| compound | space group | lab value | method | result |
|---|---|---|---|---|
| PuFe2Si2 | C2/m | - | r2SCAN meta-GGA | largest atomic moment 4.78 μB; magnetisation 0.00 T; size of the spin polarisation at Fermi level 0.0 %; lead of parallel spins over the best other order -8 meV per magnetic atom |
| Tl2MnI4 | Cmmm | - | r²SCAN+U+rVV10 | largest atomic moment 4.65 μB; magnetisation 0.00 T; lead of parallel spins over the best other order -1 meV per magnetic atom |
| CsCu3Se2 | R-3m | - | r2SCAN meta-GGA | electronic permittivity by r2SCAN 5.07 |
| LiPrSn | P6_3mc | - | r2SCAN meta-GGA | density 5.69 g/cm³; energy above competing phases -70 meV/atom; states at Fermi level 0.16 per eV per atom |
| Ba2Pd15Ag2 | R-3m | - | r2SCAN meta-GGA | volume 17.9 Å³ per atom |
| schreibersite (Fe2NiP) | - | - | r2SCAN meta-GGA | largest atomic moment 2.71 μB; magnetisation 1.26 T; size of the spin polarisation at Fermi level 48 % |
| MgCr2O4 | Fd-3m | formation enthalpy -426.3 kcal/mol (298 K) | r²SCAN+rVV10 | formation energy -2.68 eV per atom |
| Mn2FeOF5 | Pmn2_1 | - | r²SCAN+U | largest atomic moment 4.26 μB; magnetisation 0.00 T; lead of parallel spins over the best other order -88 meV per magnetic atom |